We ran r2SCAN on Zr5Al in P-6m2 and found that its formation energy per atom is -0.07 eV/atom.

We ran PBEsol on the (101) Pd5Au2O8 surface in P4_12_12 and found that its E_surf is 1.11 J m⁻².

We ran HSE06 on HgZn3Se4 in P-43m and found that its computed smallest direct band-gap energy E_g,dir is 1.66 eV and its computed band gap including spin-orbit coupling is 1.52 eV.

When Na4Bi2O in P2/m is calculated with optB88-vdW, the formation energy per atom is -0.78 eV/atom.

We ran Boltzmann equation in PET-MAD, on a structure that the potential relaxed and DFT didn't on HgAs2O6 in P-31m (temperature: 300) and found that its ratio of coherences' conductivity κ_C to total lattice thermal conductivity at 300 K (Boltzmann equation, machine-learned force field) is 4.37 %, its proportion of heat-carrying phonon scattering due to 4-phonon interactions at 300 K (Peierls-Boltzmann equation, machine-learning force field) is 4.5 %, its phonon mean free path at 50% cumulative lattice thermal conductivity at 300 K (BTE, machine-learning potential) is 11.1 nm, its aa component of the lattice thermal conductivity tensor at 300 K (phonon Boltzmann equation, ML interatomic potential) is 10.52 W/m-K, its phononic thermal conductivity κ_ph parallel to the crystallographic b axis at 300 K from the BTE with a machine learning potential (MLP) is 10.52 W/m-K and its c-axis phonon thermal conductivity κ_ph at T = 300 K (Boltzmann transport equation, MLFF) is 3.50 W/m-K.

We ran r2SCAN on Li5Mg5Ga2 in C2/m and found that its bulk modulus is 33 GPa.

We ran r²SCAN+U with independent particles and r²SCAN+U's gap, where absorption reaches 1 per μm on TiV2O4 in Fd-3m (remark: by direct transitions alone, 0.12 eV above the indirect gap) and found that its optical absorption edge taken at α = 1 μm⁻¹ is 1.44 eV.

We ran r2SCAN on Ag6GeO4(SO4) in I4_1/amd and found that its total magnetic moment per atom is 0.00 μB per atom.

We ran r2SCAN on CuGeAsTe in P2_1/c and found that its volume is 25.3 Å³ per atom.

When the (0001) Al3B5 surface in R-3m is calculated with r2SCAN, the WF is 4.45 eV.

When Mg2HgCdSe4 in I-42m is calculated with strained cells' stresses (r²SCAN+rVV10), the longitudinal elastic modulus (AMSET input) is 73 GPa.

When GaGe6As in I-42m is calculated with HSE06, the total magnetic moment per atom is 0.00 μB per atom.